formula	space group	case	functional	remark	result	experimental value
NbPt	P4/nmm	-	SCAN	-	density of states within about 0.2 eV of the Fermi level 0.611 states/eV per atom; mean Fermi velocity 4.749 10⁵ m/s	-
Cu2CrGaO4	P-3m1	spins up-up-down	BLYP	-	largest spin moment on one atom 2.357 μB; energy relative to the parallel start -31.79 meV per Cr atom	-
B2 YAs	-	-	DFT-HSE06	doubtful: it includes the strain energy of another functional's geometry	formation energy -1.24 eV/atom	YAs (NaCl structure, Fm-3m): formation enthalpy = -77.4 kcal/mol
MgAuAg	I4mm	-	DFT-PBEsol	-	density 10.57 g/cm³; mean distance to the nearest neighbour 2.810 Å; lattice constant a 3.413 Å; lattice constant c 8.879 Å; mean distance from the Mg site to its 10 nearest neighbours 2.851 Å	-
ordered Hg0.25Zn0.75S0.25Se0.75	Cm	-	DFT-HSE06	-	calculated smallest direct gap 1.589 eV	-
MgPd5Hg2	I4/mmm	-	DFT-PBEsol	-	density of states within about 0.2 eV of the Fermi level 0.195 states/eV per atom; shear modulus (Hill average) 44.25 GPa; Young's modulus (Hill average) 120.8 GPa; elastic constant C11 217.8 GPa; elastic constant C12 85.38 GPa; elastic constant C13 142.4 GPa	-
MoPt2S4Te2	C2/m	-	PET-OMat-S (machine-learned potential)	-	formation energy -0.25 eV/atom	-
BaSr2Ag3O6	C2/m	-	MACE-MPA-0 (machine-learned potential)	-	formation energy -1.57 eV/atom	-
LiZrPd2	P63/mmc	-	vdW-DF-cx	-	formation energy -0.55 eV/atom	-
PdWS2Se2	P-3m1	-	r²SCAN+rVV10	-	density 7.176 g/cm³; mean distance to the nearest neighbour 2.465 Å; lattice constant a 3.434 Å; lattice constant c 11.61 Å; mean distance from the Pd site to its 6 nearest neighbours 2.373 Å	-
CsPbBr3	Cmcm	-	DFT-PBEsol	-	calculated smallest direct gap 2.709 eV	-
U2Co3Al	P63/mmc	-	DFT-HSE06	-	density of states within about 0.4 eV of the Fermi level 0.720 states/eV per atom	-
CdPbSeTe	P4/nmm	at 1 GPa	DFT-r2SCAN	-	lattice constant a 4.432 Å; lattice constant c 11.81 Å; density 7.533 g/cm³; mean distance to the nearest neighbour 2.774 Å; shortest distance from Se to its first shell of neighbours 2.649 Å; longest distance from Se to its first shell of neighbours 3.134 Å	-
K5H4Cl	R-3m	-	PET-MAD-S 1.6 (machine-learned potential)	-	shear modulus (Hill average) 10.83 GPa; Young's modulus (Hill average) 26.10 GPa; elastic constant C11 27.01 GPa; elastic constant C12 6.27 GPa; elastic constant C13 10.20 GPa; elastic constant C33 25.54 GPa	-
CsK2F3	P-3m1	-	DFT-HSE06	-	volume 22.0 Å³/atom	-
FeIr2Ga3	P4/mmm	-	DFT-PBEsol	-	volume 13.0 Å³/atom	-
C2H6N10S2	P-1	-	r²SCAN+D3(BJ)	doubtful: two programs disagree under rVV10	electron effective mass 2.83 m_e	-
BaPbGa4O8	Pm	-	SevenNet-l3i5 (machine-learned potential)	-	bulk modulus 63 GPa	-
Fe2PtNi9	Cmmm	+1.5% uniaxial strain along [001]	EAM (force field)	-	volume 11.1 Å³/atom	-
GeScSbTe4	Cm	-	rev-vdW-DF2	-	calculated band gap 0.00 eV	-
CrCoPt2	P4/mmm	+1.5% biaxial strain in the (001) plane	DFT-r2SCAN	-	magnetic moment 1.33 μB/atom	-
SnSb3	I4/mmm	-	DFT (LDA)	-	density of states within about 0.2 eV of the Fermi level 0.504 states/eV per atom	-
C13H11Br2N2Sb	Cm	+1% biaxial strain in the (001) plane	PET-MAD-S 1.6 (machine-learned potential)	-	energy relative to the unstrained cell 0.085 meV/atom; mean in-plane stress, positive in tension 0.102 GPa	-
Ag3Pd5	C2/m	C2/m order with 46% unlike pairs	DFT (LDA)	-	volume 14.8 Å³/atom	-